RbCsSc2S4 (P-6m2) | PBEsol | formation energy: -1.78 eV per atom
Zr3MnO (Pm-3m) | rSCAN (remark: doubtful: it includes the strain energy of another functional's geometry) | formation energy: -1.18 eV per atom
Co3PdSi4 (R3) | PBEsol | formation energy: -0.61 eV per atom
Cd2ZnSSe2 (P3m1) | LAK (remark: doubtful: it includes the strain energy of another functional's geometry) | formation energy: -0.88 eV per atom
Ti3S (Cmcm) | MACE-MPA-0 (machine-learned potential) | formation energy: -0.84 eV per atom
HP1-silicon disulfide | r²SCAN+D4 | formation energy: -0.82 eV per atom [measured: SiS2 (Ibam): formation enthalpy -250.6 kJ/mol (298 K)]
RbBrF (I4/mmm) | PBEsol | formation energy: -1.89 eV per atom
Ba3Ca (Fm-3m) | r²SCAN+SOC | formation energy: 0.03 eV per atom
Pt3Ge (I4/mcm) | SevenNet-0 (machine-learned potential) | formation energy: -0.32 eV per atom
BaZn (R-3m) | MACE-MPA-0 (machine-learned potential) | formation energy: -0.18 eV per atom
MgWPd6 (P4/mmm) | LAK | formation energy: -0.18 eV per atom
Ti3Ga5 (Pmmm) | PBEsol | formation energy: -0.50 eV per atom
Sn4Ge3Pb3 (R3m) | r²SCAN | formation energy: 0.13 eV per atom
L12 PtPd3 (Pm-3m) | RPA@PBEsol (remark: doubtful: it includes the strain energy of another functional's geometry) | formation energy: -0.03 eV per atom
Pb3HgSTe3 (Amm2) | PET-OMAD-S (machine-learned potential) | formation energy: -0.30 eV per atom
Zr2Ir2BiSb (P-4m2) | SCAN+rVV10 | formation energy: -1.02 eV per atom
Fr2MnCdBrCl5 (Cm) | r²SCAN | formation energy: -1.82 eV per atom
ScZnIn2 (P4/mmm) | PBEsol | formation energy: -0.36 eV per atom
Sn2Pt2S6TeSe (Cm) | PET-OMat-S+D3(BJ) (machine-learned potential) (remark: doubtful: it relaxed to a cell whose proportions differ from the given one's by over 8%) | formation energy: -0.47 eV per atom
CaI2 (calcium iodide) (P-62m) | r²SCAN | formation energy: -1.84 eV per atom [measured: CaI2 (P-3m1): formation enthalpy -533 kJ/mol, or -1.84 eV/atom (298 K)]
MoSnSSe3 (P3m1) | rVV10 | formation energy: -0.27 eV per atom
CsKLi4LaAcAs4 (Cm) | PET-MAD-S 1.6 (machine-learned potential) | formation energy: -1.06 eV per atom
orthorhombic perovskite bismuth indate (Pna2_1) | vdW-DF-cx (remark: doubtful: it includes the strain energy of another functional's geometry) | formation energy: -1.49 eV per atom
Li2BaI4 (C2/m) | PBEsol | formation energy: -1.60 eV per atom
SrPtWO6 (P312) | PBEsol | formation energy: -1.93 eV per atom
MgScNO (P4/mmm) | LAK | formation energy: -2.48 eV per atom
CuGaCl4 (I-4) | HSE06 | formation energy: -1.07 eV per atom
AgAuCuSbS4 (P222) | PBEsol | formation energy: 0.15 eV per atom
Cd5MgS4Te2 (Pmm2) | r²SCAN+D3(BJ)-ATM (remark: doubtful: it includes the strain energy of another functional's geometry) | formation energy: -0.83 eV per atom
In2GaAl3P6 (C222) | PET-MAD-S 1.6 (machine-learned potential) | formation energy: -0.56 eV per atom
Mn2Al3In (Fmmm) | HSE06 (remark: doubtful) | formation energy: 0.08 eV per atom
BaNiF6 (barium hexafluoronickelate(IV)) (R-3) | PBEsol | formation energy: -2.45 eV per atom